Simulation summary

DFT-LDA predicts that a two-dimensional crystal of NiCo$_{3}$O$_{8}$ in No. 166 (1 layer) has a density of states within about 0.2 eV of the Fermi energy of 0.695 states/eV per atom, a spin polarization near the Fermi level of -70.07 % and a maximum local spin moment of 0.755 μB. r2SCAN+SOC gives Cu$_{2}$RuTa (100) in No. 139 (7.3 Å film) a surface energy γ of 2.50 J/m^2. As measured, undoped LaGaO3 (orthorhombic perovskite, Pnma) has a band gap of 4.4 eV. DFT (PBEsol) gives substitutional K on the La site in rhombohedral perovskite lanthanum gallate (1 in 8) (remark: doubtful: the moment doesn't fit the electron count, so bands are partly filled on this k-mesh) a calculated largest spacing between adjacent energy levels near the Fermi level of 3.619 eV and a calculated gap between the highest occupied and lowest unoccupied levels of 0.000 eV. r2SCAN meta-GGA gives Ge substituting for As in La2AsSe in Pmmn (1 in 8) a ΔE$_{sub}$ of 1.55 eV. rVV10 predicts that neutral H at an interstitial site in phosphorus in No. 38 (24-atom cell, from the pure elements) has a defect formation energy of 0.51 eV. r2SCAN meta-GGA predicts that a neutral C self-interstitial in HfCo$_{2}$CSi in No. 63 (30-atom cell) has a density of states within about 0.4 eV of the Fermi energy of 0.619 states/eV per atom. SevenNet-l3i5 (machine-learned potential) gives substitutional Sn on the Bi site in KP$_{2}$BiSe$_{6}$ in No. 4 (1 in 4) a ΔE$_{sub}$ of 0.02 eV. PET-OMat-S (machine-learned potential) gives Li$_{2}$KAs in No. 166 an enthalpy of formation of -0.59 eV atom⁻¹.